Computed values

Within HSE06, Zn$_5$MgSe$_2$Te$_4$ (space group P3m1, no. 156) (-1.2% (0001) biaxial strain) is found to have a calculated direct gap E$_g$,dir of 1.622 eV, a hole conductivity effective mass (directional harmonic mean) of 0.355 m_0, a strain energy per atom of 2.710 meV/atom and a direction-averaged in-plane stress σ$_{ip}$ (positive for tension) of -1.226 GPa.